Q: What does PBEsol give for a neutral silicon vacancy defect (site 1 of 2) in Ge2Si (P21) (24-atom simulation cell)?
A: The theoretical E_gap (HOMO-LUMO) is 0.000 eV.

Q: What does HSE06 give for the (010) face of ScAgSnS3 (Cmcm) (film 20.5 angstroms in thickness)?
A: The theoretical minimum vertical band gap is 1.997 eV.

Task: estimate the MACE-MPA-0 (machine-learned potential) result for TaNb3Ni2Si4 (Cm).
Answer: v_t (polycrystal) 3.982 km/s and θ_D from elastic constants 544.8 K

Q: What does HSE06 give for the (110) face of Sc3RhNi2 (P4/mmm) (film 4.4 angstroms in thickness)?
A: The work function Φ is 3.37 eV.

Q: What does HSE06 give for a neutral Cu interstitial in Cs2NaAsBr6 (Fm-3m) (30-atom cell) (remark: doubtful)?
A: The theoretical widest band gap in the vicinity of the Fermi level is 1.557 eV.

Task: estimate the PBEsol result for PdAsO4 (I41md).
Answer: DOS near E_F (about ±0.4 eV) 0.328 states/eV per atom

Q: What does r2SCAN+D3(BJ)-ATM give for the (101) face of AuCu (I41/amd) (film 10.3 angstroms in thickness)?
A: The surface energy γ is 1.71 J m⁻².

Task: estimate the HSE06 result for the (001) face of Na3LiWO5 (P-1) (film 14.1 angstroms in thickness).
Answer: theoretical band gap 4.81 eV